Calculated properties

At the HSE06+D3(BJ) level, Sb3Se4 (space group #166) (-3.6% axial strain in the [11-20] direction) shows a density of states within about 0.2 eV of the Fermi level of 0.198 states/eV per atom.

At the HSE06 level, ScSiGe (space group #63) (lattice fixed to that of ScAlGe) shows a density of states within about 0.2 eV of the Fermi level of 0.340 states/eV per atom.

At the SOGGA level, V2ReS3Se3 (space group #8) shows a density of states within about 0.2 eV of the Fermi level of 0.326 states/eV per atom, a spin polarisation near the Fermi level of -32.36 % and a largest spin moment on one atom of 0.451 μB.

At the HISS level, Mn2SiGe (space group P21) shows a density of states within about 0.2 eV of the Fermi level of 0.255 states/eV per atom, a spin polarisation near the Fermi level of 9.14 % and a largest spin moment on one atom of 4.241 μB.

According to HSE06, EuCo4P3 (space group P4/mmm) (+1% biaxial strain in the (001) plane) has a density of states within about 0.2 eV of the Fermi level of 0.278 states/eV per atom, a spin polarisation near the Fermi level of 13.30 %, a largest spin moment on one atom of 6.886 μB, an energy relative to the unstrained cell of 2.666 meV/atom and a mean in-plane stress, positive in tension of 3.245 GPa.

At the HSE06 level, Zr2B3 (space group #63) (under uniaxial strain of +2% in the [001] direction, other dimensions fixed) shows a density of states within about 0.2 eV of the Fermi level of 0.245 states/eV per atom, an energy relative to the unstrained cell of 7.103 meV/atom and a uniaxial stress, positive in tension of 9.935 GPa.

According to revTPSS, La5P4Sb (space group R-3m) has a density of states within about 0.2 eV of the Fermi level of 0.179 states/eV per atom.

At the r²SCAN level, Si7C (space group #6) (+1% (100) biaxial strain) shows a density of states within about 0.2 eV of the Fermi level of 0.050 states/eV per atom, an energy relative to the unstrained cell of 2.793 meV/atom and a mean in-plane stress, positive in tension of 2.558 GPa.

According to LDA, Ag3Sn (space group P63/mmc) has a density of states within about 0.2 eV of the Fermi level of 0.272 states/eV per atom.

At the r²SCAN+SOC level, ZrNb2Si3Ge3 (space group #5) shows a density of states within about 0.2 eV of the Fermi level of 0.222 states/eV per atom.

At the r²SCAN level, PuRhIn (space group #189) (remark: not the ground state) shows a density of states within about 0.2 eV of the Fermi level of 0.981 states/eV per atom, a spin polarisation near the Fermi level of 40.53 % and a largest spin moment on one atom of 5.147 μB.

At the r²SCAN level, Mg2Nb2Sc (space group I4/mmm) (remark: doubtful) shows a density of states within about 0.2 eV of the Fermi level of 0.862 states/eV per atom.

At the WC level, PbGe3 (space group #115) (+1% (110) biaxial strain) shows a density of states within about 0.2 eV of the Fermi level of 0.124 states/eV per atom.

At the r²SCAN level, Cr (space group Fm-3m) shows a density of states within about 0.2 eV of the Fermi level of 1.703 states/eV per atom, a mean Fermi velocity of 3.287 10⁵ m/s and an energy relative to the bcc structure of 460.5 meV/atom.

At the PBEsol level, LiUFe4Sb4 (space group #65) shows a density of states within about 0.2 eV of the Fermi level of 1.015 states/eV per atom, a spin polarisation near the Fermi level of 48.38 % and a largest spin moment on one atom of 2.271 μB.

At the HSE06 level, Sc2NbAs3 (space group I4/mmm) shows a density of states within about 0.2 eV of the Fermi level of 0.411 states/eV per atom.